Q: What does LDA give for ZrTi2AgN in P4/mmm (+2% strain applied along the [110] axis)?
A: The density of states within about 0.2 eV of the Fermi level is 0.909 states/eV per atom, the energy relative to the unstrained cell is 4.211 meV/atom and the uniaxial stress, positive in tension is 4.538 GPa.

Task: estimate the BEEF-vdW result for Heusler HfPd2Sn.
Answer: density of states within about 0.2 eV of the Fermi level 0.413 states/eV per atom, mean Fermi velocity 5.106 10⁵ m/s, elastic constant C11 139.3 GPa, elastic constant C12 141.9 GPa and elastic constant C44 65.17 GPa

Q: What does r2SCAN+SOC give for Ta2W2Mo in C2/m?
A: The density of states within about 0.2 eV of the Fermi level is 0.500 states/eV per atom.

Task: estimate the mBEEF result for Si3CSn2 in Imm2 (+1.5% biaxial strain in the (100) plane, other dimensions held).
Answer: density of states within about 0.2 eV of the Fermi level 0.119 states/eV per atom

Q: What does N12 give for ordered BaGe1.5Sn0.5 in Pmm2?
A: The density of states within about 0.2 eV of the Fermi level is 0.461 states/eV per atom.

Q: What does r2SCAN give for PtNiCuAl3 in P3m1 (-2.4% strain applied along the [1-100] axis)?
A: The density of states within about 0.2 eV of the Fermi level is 0.245 states/eV per atom, the Drude plasma energy (mean over directions) is 6.148 eV, the resistivity times mean free path, ρλ (mean over directions) is 11.69 10⁻¹⁶ Ω m² and the uniaxial stress, positive in tension is -4.465 GPa.

Task: estimate the PBEsol result for TaW2N3 in Cm.
Answer: density of states within about 0.2 eV of the Fermi level 0.425 states/eV per atom, shear modulus (Hill average) 204.6 GPa, Young's modulus (Hill average) 522.4 GPa, Drude plasma energy (mean over directions) 6.097 eV, resistivity times mean free path, ρλ (mean over directions) 7.707 10⁻¹⁶ Ω m² and Poisson's ratio (Hill average) 0.277

Task: estimate the r2SCAN result for SrCaAlGa in F-43m.
Answer: density of states within about 0.2 eV of the Fermi level 0.524 states/eV per atom, mean Fermi velocity 5.710 10⁵ m/s, Drude plasma energy (mean over directions) 5.171 eV and resistivity times mean free path, ρλ (mean over directions) 14.42 10⁻¹⁶ Ω m²

Q: What does r2SCAN give for CoPt8 in I4/mmm ((001) biaxial strain, ε_∥ = +1.5%, ε_⊥ = 0)?
A: The density of states within about 0.2 eV of the Fermi level is 1.060 states/eV per atom, the spin polarisation near the Fermi level is -16.85 %, the largest spin moment on one atom is 2.370 μB, the energy relative to the unstrained cell is 11.05 meV/atom and the mean in-plane stress, positive in tension is 7.552 GPa.

Task: estimate the HSE06 result for LaYInAl in F-43m (on the lattice of LaYInZn).
Answer: density of states within about 0.2 eV of the Fermi level 0.348 states/eV per atom and mean Fermi velocity 5.630 10⁵ m/s

Q: What does r2SCAN+rVV10 give for Pt2Mo-type MoNi2 in Immm ((001) in-plane biaxial strain of -1.5%)?
A: The density of states within about 0.2 eV of the Fermi level is 0.653 states/eV per atom, the mean Fermi velocity is 4.009 10⁵ m/s, the energy relative to the unstrained cell is 8.044 meV/atom and the mean in-plane stress, positive in tension is -7.342 GPa.

Q: What does r2SCAN give for TiAl2 in Pmmn?
A: The density of states within about 0.2 eV of the Fermi level is 0.629 states/eV per atom, the Drude plasma energy (mean over directions) is 5.605 eV and the resistivity times mean free path, ρλ (mean over directions) is 9.754 10⁻¹⁶ Ω m².